formula & space group & functional & bulk modulus [GPa] \\
\hline
MgY$_2$C$_2$ & P$\bar{6}$m2 & PET-OMat-S (machine-learned potential) & 86 \\